First-principles data

We ran non-spin-polarized r2SCAN+rVV10//rev-vdW-DF2 in VASP on the Langmuir–Hinshelwood step cyclo[C(CHCH)CHCHCHCH](a) + O(a) → cyclo[C(CHC)CHCHCHCH](a) + OH(a) over Ru(10-11) (remark: the same calculation in rev-vdW-DF2 missed its lab check; these minima needn't be the lowest) and found that its forward reaction barrier relative to the local minimum directly before the TS is 0.548 eV and its reverse activation energy relative to the adjacent product-side local minimum is 0.714 eV.
We ran non-spin-polarized r2SCAN+rVV10//rev-vdW-DF2 on the reaction CH3CH2CH* → CH3CH2C* + H* on CsCl-type RuSi(110) (remark: the same calculation in rev-vdW-DF2 missed its lab check; these minima needn't be the lowest) and found that its forward reaction barrier relative to the local minimum directly before the TS is 0.208 eV and its reverse activation energy relative to the adjacent product-side local minimum is 0.282 eV.